DFT results

Ga<sub>2</sub>NAs (P3m1, no. 156), (11-20) face, film thickness 7.3 Å by DFT (r2SCAN) (remark: doubtful: it includes the strain energy of another functional's geometry) -> surface formation energy 0.14 J/m²
GeSiCSn (P3m1), (11-20) surface, 5.6 Å film by DFT-LDA (remark: doubtful: it includes the strain energy of another functional's geometry) -> surface formation energy 1.22 J/m²
1T-HfSe<sub>2</sub> (P-3m1, no. 164) by PBE+D3(BJ) -> volume 24.2 Å^3/atom
ScBN<sub>2</sub> (C2/m, no. 12), (001) face, film thickness 4.9 Å by DFT (PBE) -> density of states N(E) averaged over approximately E<sub>F</sub> ± 0.2 eV 0.151 states/eV per atom